compound; space group; theory; result
LiSr4Si4N8F; P4nc; DFT-r2SCAN; "magnitude of e²qQ/h at the Sr site 64.5 MHz; highest NQR transition frequency for Sr 10.5 MHz; electric field gradient (EFG) Vzz at silicon nuclei 1.23 ×10²¹ V/m²; EFG asymmetry (Si) 0.91; electric field gradient (EFG) Vzz at fluorine nuclei -1.56 ×10²¹ V/m²; EFG asymmetry (F) 0.00"
Ra₄S₆U; R-3c; r²SCAN+rVV10; "absolute local spin moment on U including SOC 1.80 μB; total spin magnetization with SOC 1.90 μB per formula unit"
Ag₂NpSe₄Tl₂; C2/m; r²SCAN+rVV10; "ΔE_hull 0.0 meV per atom; crystal binding energy relative to isolated atoms 3.76 eV/atom; density ρ 8.30 g cm⁻³; formation energy with SOC -0.745 eV/atom"
Co3Mn3Sb2O16; P1; r²SCAN+U; ΔE to next VB (same spin) 0.05 eV